Within LDA, YGa3 intermetallic (Pm-3m) is found to have a volume of 18.0 Å³/atom.
Within PBEsol, CrPt2In intermetallic (P4/mmm) is found to have a volume of 15.8 Å³/atom.
Within LDA, cesium sodium telluride (Cs3NaTe4) (Immm) (under uniaxial strain of -1.6% in the [001] direction) is found to have a calculated smallest direct gap of 0.613 eV.
V4Al23 (P63/mmc) was studied in r²SCAN (remark: without LO-TO splitting), where its top optical phonon equals 428 cm-1.